{"formula": "cubic Ti4Ge3", "sg": "#220", "xc": "DFT (PBEsol)", "formation energy [eV/atom]": -0.69}